Compound & Space group & Case & Method & Remark & Isotropic ²⁷Al hyperfine coupling a [MHz] & Axial ²⁷Al hyperfine coupling b (A∥ = a + 2b) [MHz] \\
\hline
α-Al2O3 & R-3c & Sc on Al's site, charge +1, spin 1/2, about C1 symmetry, nucleus: Al with 5 O at 1.78 to 1.97 Å, 2.4 Å from the atom with the most spin & DD-PBE0 on HSE06 geometries & the isotropic part lacks core polarization & -13.2 & 0.80 \\
AlN & - & Al vacancy defect complexed with a Sc atom occupying an Al lattice site, charge -1, spin 1, about Cs symmetry, nucleus: Al with 4 N at 1.87 to 1.89 Å, 1.87 Å from the atom with the most spin, mean of 2 alike & HSE06 & the isotropic part lacks core polarization & -14.6 & 0.52 \\